First-principles data

When ordered Hf0.5Zr0.5O2 (I-4m2) is calculated with LDA (remark: without LO-TO splitting), the top zone-centre optical mode is 657 1/cm.

We ran PBEsol on CaCo2ZrO6 (P4/mmm) and found that its mass density is 5.882 g/cm^3, its mean nearest-neighbour distance is 1.967 Å, its lattice constant a is 3.605 Å, its lattice parameter c is 7.499 Å and its mean Ca-site bond distance (CN = 20) is 2.909 Å.

We ran rSCAN on AuAg3In3Ga (Amm2) (-3% biaxial strain parallel to (010)) and found that its calculated bandgap energy is 0.0 eV.

We ran MACE-MPA-0+D3(BJ) (machine-learned potential) on Zn2SnGeO6 (R3) (ε_[0001] = +1.5%, uniaxial) and found that its V/N is 11 Å³ per atom.

When Mo5Al3 (I4/mcm) is calculated with PET-OMat-S (machine-learned potential), the isotropic shear modulus μ (Hill approximation) is 92.42 GPa, the Hill Young's modulus EH is 237.7 GPa, the elastic stiffness c11 is 336.9 GPa, the elastic stiffness c12 is 112.9 GPa, the elastic stiffness c13 is 97.07 GPa and the elastic stiffness c33 is 378.5 GPa.

We ran r²SCAN on ordered Ta0.5Nb0.5 (Cmmm) (in the unit cell of TaW) and found that its N(E) within ~0.2 eV of EF is 1.244 states/eV per atom and its ⟨vF⟩ is 5.911 10⁵ m/s.

When CsRbHfF6 (P3m1) is calculated with PET-MAD-S 1.6 (machine-learned potential), the elastic stiffness c44 is 14.48 GPa, the Poisson's ratio (Hill) is 0.292, the longitudinal sound speed in the polycrystalline material is 2.958 km/s, the vt (polycrystal) is 1.604 km/s and the Debye temperature (elastic) is 202.3 K.

We ran PBEsol on CaTaO3 (Pm-3m) and found that its formation enthalpy is -2.9 eV atom⁻¹.

When Co2AgTi (P-6m2) is calculated with EAM (force field), the lowest ω_opt(Γ) (< 0 if imaginary) is 76.23 1/cm.

We ran PBEsol on Li4TaBiV2O12 (R3) (+0.8% biaxial strain in the (0001) plane) and found that its lattice constant a is 5.125 Å, its lattice parameter c is 27.01 Å, its mass density is 5.768 g/cm^3, its mean nearest-neighbour distance is 1.872 Å, its shortest Ta–X distance (X in the first shell) is 1.875 Å and its first-shell Ta bond distance (max.) is 1.875 Å.

We ran r²SCAN on Al2O3 (Pna2_1) (+1.2% biaxial strain parallel to (010)) and found that its effective mass of electrons is 0.38 m0.

When face-centered cubic Ir is calculated with optB88-vdW, the elastic stiffness c44 is 243.9 GPa. Experimentally, it has a C44 of 256 GPa (fcc, 298 K).

We ran PBEsol on Fe3PtNi4 (R-3m) (+2.25% biaxial strain in the (0001) plane) and found that its N(E) within ~0.2 eV of EF is 1.019 states/eV per atom, its spin polarization near EF is -69.40 %, its largest on-site spin moment is 2.704 Bohr magnetons, its strain-induced change in total energy is 14.22 meV/atom and its average in-plane stress (σxx + σyy)/2 (tensile > 0) is 8.884 GPa.

When wurtzite ZnS (P6_3mc) (+1.2% biaxial strain parallel to (0001)) is calculated with HSE06@PBE, the calculated lowest direct band-gap energy E_dir is 3.150 eV. When unstrained ZnS (2H, P63mc) is measured, the band gap is 3.91 eV (2 K, gap at Gamma).

We ran LDA on Rb4FeSbCl12 (P4/mmm) (-3% biaxial strain in the (001) plane) and found that its N(E) within ~0.4 eV of EF is 0.276 states/eV per atom, its spin polarization near EF is 9.44 % and its largest on-site spin moment is 3.820 Bohr magnetons.

When LiSbO2 (P3m1) (external pressure of 4 GPa) is calculated with PBE+D3(BJ) (remark: doubtful), the effective mass of electrons is 1.09 m0.

When BaPbHfZrO6 (Pmmm) (-1% uniaxial strain along [010]) is calculated with PBEsol, the V/N is 14 Å³ per atom.

When NbP (I4_1md) (ε_[110] = -1.6%, uniaxial) is calculated with r²SCAN, the lattice constant a is 3.310 Å, the lattice parameter c is 11.53 Å, the mass density is 6.512 g/cm^3, the mean nearest-neighbour distance is 2.514 Å, the shortest Nb–X distance (X in the first shell) is 2.514 Å and the first-shell Nb bond distance (max.) is 2.550 Å. When unstrained NbP (NbAs type, I41md) is measured, a = 3.33, c = 11.38 Å. When unstrained NbP (tetragonal, I41md) is measured, the density is 6.5 g/cm³ (298 K).

We ran revPBE on perovskite TiFeO3 (remark: not the ground state) and found that its largest on-site spin moment is 3.672 Bohr magnetons. In the lab, TiFeO3 (ilmenite, R-3) shows an ordered moment of 4 μB (for Fe).

We ran PET-OMat-S (machine-learned potential) on Cd5SeTe4 (R3m) and found that its isotropic shear modulus μ (Hill approximation) is 13.52 GPa, its Hill Young's modulus EH is 36.05 GPa, its elastic stiffness c11 is 57.77 GPa, its elastic stiffness c12 is 26.88 GPa, its elastic stiffness c13 is 23.21 GPa and its elastic stiffness c33 is 62.33 GPa.

We ran PET-OMat-S (machine-learned potential) on GeSb2S4 (R-3m) (remark: doubtful: it includes the strain energy of another functional's geometry) and found that its formation enthalpy is 0.0 eV atom⁻¹.

We ran PET-MAD-S 1.6 (machine-learned potential) on B1 HfC and found that its V/N is 12 Å³ per atom.

We ran r²SCAN on ThPt3 (Pm-3m) and found that its bulk modulus B is 188 GPa.

When LiAlHf2O6 (Pmm2) is calculated with PBEsol, the effective mass of electrons is 0.49 m0.